Computed values

r2SCAN meta-GGA run on Ta₂MnCo (space group #225) finished: absolute value of the spin moment μS at the Co site (SOC included) = 1.57 Bohr magnetons, net μ_spin (SOC) = 1.74 μB per formula unit
r2SCAN+U run on PuOCl (space group #129) finished: absolute value of the spin moment μS at the Pu site (SOC included) = 4.24 Bohr magnetons, net μ_spin (SOC) = 4.85 μB per formula unit
r2SCAN meta-GGA run on W₃Cr₂ (space group #123) finished: absolute value of the spin moment μS at the Cr site (SOC included) = 0.24 Bohr magnetons, net μ_spin (SOC) = 0.21 μB per formula unit
r2SCAN+rVV10 run on AgUI₆ (space group #162) finished: absolute value of the spin moment μS at the U site (SOC included) = 1.31 Bohr magnetons
r2SCAN+U run on FeGa₂TeO₈ (space group #65) finished: absolute value of the spin moment μS at the Fe site (SOC included) = 3.56 Bohr magnetons
r2SCAN meta-GGA run on Eu₃Ta₂N₆ (space group #139) finished: absolute value of the spin moment μS at the N site (SOC included) = 0.13 Bohr magnetons, net μ_spin (SOC) = 18.93 μB per formula unit
r2SCAN meta-GGA run on K₃FeNp₂O₉ (space group #164) finished: absolute value of the spin moment μS at the Fe site (SOC included) = 3.85 Bohr magnetons, absolute value of the spin moment μS at the Np site (SOC included) = 1.07 Bohr magnetons
r2SCAN meta-GGA run on TaMn₃Pt₁₂ (space group #123) finished: absolute value of the spin moment μS at the Mn site (SOC included) = 4.09 Bohr magnetons, net μ_spin (SOC) = 14.10 μB per formula unit
r2SCAN+rVV10 run on K7Fe4Te8 (space group Cc) finished: absolute value of the spin moment μS at the Fe site (SOC included) = 3.23 Bohr magnetons, net μ_spin (SOC) = 7.00 μB per formula unit
r2SCAN meta-GGA run on TiMn2Pt3 (space group Cmmm) finished: absolute value of the spin moment μS at the Ti site (SOC included) = 0.72 Bohr magnetons, net μ_spin (SOC) = 1.25 μB per formula unit
r2SCAN+U run on Ba₃CuPtO₆ (space group #15) finished: absolute value of the spin moment μS at the Cu site (SOC included) = 0.64 Bohr magnetons
r2SCAN+U run on Pb₄Cu(SO₄)₂(OH)₆ (space group #2) finished: absolute value of the spin moment μS at the Cu site (SOC included) = 0.73 Bohr magnetons, net μ_spin (SOC) = 1.00 μB per formula unit
r2SCAN meta-GGA run on VPd6Sb (space group P4/mmm) finished: absolute value of the spin moment μS at the V site (SOC included) = 1.88 Bohr magnetons
r2SCAN+rVV10 run on FrCu₂Cl₆ (space group #12) finished: absolute value of the spin moment μS at the Cu site (SOC included) = 0.29 Bohr magnetons
r2SCAN meta-GGA run on half-Heusler MnPtSn (space group #216) finished: absolute value of the spin moment μS at the Mn site (SOC included) = 4.08 Bohr magnetons, net μ_spin (SOC) = 3.95 μB per formula unit
r2SCAN+rVV10 run on AgNpCl₆ (space group #148) finished: absolute value of the spin moment μS at the Np site (SOC included) = 2.15 Bohr magnetons, net μ_spin (SOC) = 1.86 μB per formula unit
r2SCAN+rVV10 run on Rb₂BiUTe₄ (space group #10) finished: absolute value of the spin moment μS at the U site (SOC included) = 2.63 Bohr magnetons
r2SCAN meta-GGA run on Pu₃O₅N (space group #15) finished: absolute value of the spin moment μS at the N site (SOC included) = 0.36 Bohr magnetons, net μ_spin (SOC) = 10.58 μB per formula unit
r2SCAN+U run on K₄TlNp₃O₁₂ (space group #229) finished: absolute value of the spin moment μS at the Np site (SOC included) = 1.02 Bohr magnetons
r2SCAN+U run on Rb₂WF₇ (space group #31) finished: absolute value of the spin moment μS at the W site (SOC included) = 0.46 Bohr magnetons, net μ_spin (SOC) = 0.97 μB per formula unit
r2SCAN+U run on AlNpO₃ (space group #167) finished: absolute value of the spin moment μS at the Np site (SOC included) = 3.43 Bohr magnetons
r2SCAN meta-GGA run on UZrPN₂ (space group #156) finished: absolute value of the spin moment μS at the U site (SOC included) = 0.75 Bohr magnetons
r2SCAN+U run on AgBiNiF₆ (space group #163) finished: absolute value of the spin moment μS at the Ni site (SOC included) = 1.74 Bohr magnetons
r2SCAN+rVV10 run on Li3AgU2Te6 (space group C2/m) finished: absolute value of the spin moment μS at the U site (SOC included) = 2.08 Bohr magnetons
r2SCAN meta-GGA run on UPtSn (space group #189) finished: absolute value of the spin moment μS at the U site (SOC included) = 2.33 Bohr magnetons
r2SCAN meta-GGA run on BaYb₂Mo₄O₁₆ (space group #15) finished: absolute value of the spin moment μS at the Yb site (SOC included) = 0.87 Bohr magnetons, net μ_spin (SOC) = 1.83 μB per formula unit
r2SCAN+U run on GdCrTeO₆ (space group #163) finished: absolute value of the spin moment μS at the Gd site (SOC included) = 6.84 Bohr magnetons, absolute value of the spin moment μS at the Cr site (SOC included) = 2.42 Bohr magnetons
r2SCAN meta-GGA run on Na3U2NpN6 (space group C2/m) finished: absolute value of the spin moment μS at the U site (SOC included) = 0.65 Bohr magnetons, absolute value of the spin moment μS at the Np site (SOC included) = 2.09 Bohr magnetons, net μ_spin (SOC) = 3.69 μB per formula unit
r2SCAN+U run on KPuVCl₆ (space group #163) finished: absolute value of the spin moment μS at the Pu site (SOC included) = 4.56 Bohr magnetons, absolute value of the spin moment μS at the V site (SOC included) = 2.51 Bohr magnetons
r2SCAN meta-GGA run on U2Mo3Ge4 (space group P21/c) finished: absolute value of the spin moment μS at the U site (SOC included) = 1.94 Bohr magnetons, net μ_spin (SOC) = 4.01 μB per formula unit
r2SCAN+rVV10 run on Rb₂CdUTe₄ (space group #10) finished: absolute value of the spin moment μS at the U site (SOC included) = 2.09 Bohr magnetons, net μ_spin (SOC) = 1.93 μB per formula unit
r2SCAN+rVV10 run on YScBiTe (space group R3m) finished: absolute value of the spin moment μS at the Y site (SOC included) = 0.22 Bohr magnetons, net μ_spin (SOC) = 0.69 μB per formula unit